DFT results

Task: estimate the r²SCAN+rVV10 result for the surface of amorphous HfO2, initially clean, with HBr adsorbed at an areal density of 5.0 nm⁻² (1.20 nm² cell) (remark: a rebuilt layer, which a real surface needn't reach; from a provisional projection; one patch of a glass that a learned potential made).
Answer: mean ICOHP of the intact back bonds to Hf before the modification (surface O bonded to 1 H of the added atoms) -6.03 eV and mean ICOHP of the intact back bonds to Hf after the modification (surface O bonded to 1 H of the added atoms) -3.98 eV